Q: What does PBEsol give for a neutral N vacancy (next to 3 Nb and 3 Zr) in ZrTiNb2N4 (P3m1) (32-atom cell, from the pure elements)?
A: The formation enthalpy is 3.28 eV.

Task: estimate the r2SCAN result for Zr3GeO (Cmcm).
Answer: density of electronic states g(E) within roughly 0.2 eV on either side of the Fermi level 0.351 states/eV per atom

Q: What does MACE-MPA-0 (machine-learned potential) give for rhombohedral NaAg3ZrSe3S (R3m)?
A: The bulk modulus B_0 is 30 GPa.

Task: estimate the optB88-vdW result for a 2D slab of Pd2Te2SeS (remark: doubtful).
Answer: WF 6.06 eV

Q: What does HSE06 give for the tetragonal LaRh2P2 (100) surface (I4/mmm) (d_slab = 4.1 Å)?
A: The density of electronic states g(E) within roughly 0.2 eV on either side of the Fermi level is 0.622 states/eV per atom.

Q: What does PET-OMat-S (machine-learned potential) give for the (001) surface of HfTiSi (P4/nmm) (14.5 Å film)?
A: The surface formation energy is 1.65 J/m2.

Task: estimate the LDA result for L10 VPt.
Answer: density of electronic states g(E) within roughly 0.4 eV on either side of the Fermi level 0.798 states/eV per atom

Task: estimate the PET-OMat-S (machine-learned potential) result for rhombohedral Ti6Ni7 (R-3m).
Answer: bulk modulus B_0 156 GPa

Task: estimate the RS-DDH result for an iridium dopant on a rhodium site in orthorhombic RhAsS (Pca2_1) (sublattice concentration 1/8).
Answer: calculated widest gap in the density of states around E_F 1.557 eV and calculated energy of the lowest unoccupied state relative to the highest occupied state 1.557 eV
Measurements on undoped RhAsS (phase not stated) find a band gap of 1.2 eV.

Q: What does HISS give for the 1T-PdSe2 (11-20) surface (d_slab = 5.6 Å)?
A: The density of electronic states g(E) within roughly 0.2 eV on either side of the Fermi level is 0.256 states/eV per atom.

Task: estimate the PBEsol+DMFT result for neutral antisite cobalt on the antimony sublattice in orthorhombic CoNiInSb (Pmma) (32-atom host supercell).
Answer: max. long-lived d moment (PM state) 1.792 μ_B and maximum short-time (τ = 0) d-shell moment 1.962 μ_B

Task: estimate the r2SCAN result for the (010) surface of YScGe2 (Pmc21) (5.6 Å film).
Answer: WF 3.34 eV

Task: estimate the LDA result for the neutral antimony vacancy (next to 2 Al and 2 In) in monoclinic InAl3AsSb3 (Pm) (32-atom cell, chemical potentials of the pure elements) (remark: doubtful: it includes the strain energy of another functional's geometry).
Answer: formation enthalpy 2.49 eV

Q: What does HSE06 give for the orthorhombic Ta3WRu2 (001) surface (Imma) (d_slab = 6.7 Å) (remark: doubtful: it includes the strain energy of another functional's geometry)?
A: The surface formation energy is 3.29 J/m2.

Task: estimate the r2SCAN result for a neutral interstitial nitrogen atom in tetragonal ZrPd14Bi (P4/mmm) (32-atom host supercell).
Answer: maximum host-atom displacement 0.249 Å

Q: What does rMS-RPBEl give for the orthorhombic CoNi3Al3 (100) surface (Imm2) (d_slab = 6.6 Å)?
A: The net spin moment is 0.30 μB per atom.

Q: What does r2SCAN give for a gold dopant on a tin site in paolovite (Pd2Sn) (sublattice concentration 1/8)?
A: The unit-cell edge length a is 5.700 Å, the lattice parameter b is 4.259 Å, the lattice parameter c is 8.241 Å, the mean distance between the dopant and its 10 nearest neighbours is 2.832 Å and the relative change in mean atomic volume is -0.804 %.

Q: What does r2SCAN give for an antimony dopant on a phosphorus site in trigonal Ga3AlPAs3 (P3m1) (sublattice concentration 1/4)?
A: The unit-cell edge length a is 3.991 Å, the lattice parameter c is 13.14 Å, the mean distance between the dopant and its 4 nearest neighbours is 2.577 Å and the relative change in mean atomic volume is 2.269 %.

Q: What does PBEsol give for a gallium dopant on a germanium site (next to 2 Ge and 2 Si) in orthorhombic GeSi2 (Fmmm) (sublattice concentration 1/12)?
A: The substitution energy E_sub is 0.32 eV.

Q: What does PBEsol give for the (001) surface of CaO2 (Immm) (9.1 Å film)?
A: The IP is 3.90 eV.

Task: estimate the HSE03 result for the (010) surface of Ru3GaAl2 (Cmmm) (19.0 Å film).
Answer: calculated energy band gap 0.00 eV

Q: What does r2SCAN give for SrAgAl5Ga (P4mm)?
A: The formation enthalpy is -0.24 eV/atom.

Task: estimate the r2SCAN result for trigonal CrWOs6 (P-3m1).
Answer: crystallographic density D_x 20.42 g/cm³, average nearest-neighbor distance ⟨d_NN⟩ 2.636 Å, unit-cell edge length a 5.465 Å, lattice parameter c 8.657 Å and mean bond length at the Cr site for 12-fold coordination 2.687 Å

Q: What does HSE06 give for the A-La2O3 (10-11) surface (d_slab = 11.8 Å)?
A: The calculated energy band gap is 1.89 eV.
When bulk La2O3 (P-3m1) is measured, the band gap is 6.0 eV (approximate).

Task: estimate the GW (G₀W₀@PBEsol) result for orthorhombic Ti3SnO8 (Immm).
Answer: calculated energy band gap 3.28 eV

Task: estimate the MS1 result for the (010) surface of Mg2Zn2Se3Te (Cm) (10.4 Å film).
Answer: EA 3.27 eV

Task: estimate the optB88-vdW result for the neutral arsenic vacancy in rhombohedral La8PtAs3Te4 (R-3m) (32-atom cell, chemical potentials of the pure elements) (remark: doubtful: it includes the strain energy of another functional's geometry).
Answer: formation enthalpy 4.20 eV

Task: estimate the optPBE-vdW result for a neutral Si vacancy (site 2 of 3) in Mn3Fe8Si5 (Pm-3m) (32-atom cell).
Answer: density of electronic states g(E) within roughly 0.4 eV on either side of the Fermi level 0.711 states/eV per atom, spin polarization near E_F 69.32 %, M_tot per cell 14.01 μ_B and largest on-site spin moment 2.308 μ_B

Q: What does HSE06 give for neutral antisite bismuth on the rhodium sublattice in monoclinic Ti4RhBi2 (C2/c) (28-atom host supercell)?
A: The density of electronic states g(E) within roughly 0.4 eV on either side of the Fermi level is 0.677 states/eV per atom.

Task: estimate the rev-vdW-DF2 result for the orthorhombic PbClBr (110) surface (Pnma) (d_slab = 7.8 Å).
Answer: calculated energy band gap 3.33 eV

Q: What does r2SCAN+rVV10 give for a neutral oxygen interstitial in orthorhombic Ga2MnWO8 (Cmmm) (24-atom host supercell)?
A: The M_tot per cell is 6 μ_B and the largest on-site spin moment is 2.593 μ_B.

Task: estimate the PBEsol result for a (001)-cut slab of Ag4SnSe5 (~8 Å thick, outermost Sn replaced by Ti).
Answer: average nearest-neighbor distance ⟨d_NN⟩ 2.543 Å, z_max − z_min of the atomic positions 6.704 Å and shortest interatomic distance between a substituted site and the remainder of the film 2.458 Å